First-principles data

r2SCAN run on Co7Al (space group Fm-3m) finished: enthalpy of formation = -0.09 eV atom⁻¹
HSE06 run on TiCu3Zn4 (space group P4/mmm) finished: enthalpy of formation = -0.08 eV atom⁻¹
r2SCAN run on BaHfAs2O8 (space group C2/m), at 8 GPa finished: a-axis lattice constant = 7.840 Å, b-axis length = 5.517 Å, unit cell dimension c = 7.668 Å, theoretical density = 5.993 g cm⁻³, ⟨dNN⟩ = 1.784 Å, largest O–ligand distance in the first coordination shell = 1.690 Å
r2SCAN run on LuScV2O8 (space group I-4m2) finished: calculated direct gap Eg,dir = 3.149 eV